Computed values

| crystal | theory | remark | optical dielectric constant | static dielectric constant ε0 |
|---|---|---|---|---|
| amorphous Al55Ba35B10 oxide | r2SCAN+rVV10 | a learned potential made the glass | 2.87 | 9.86 |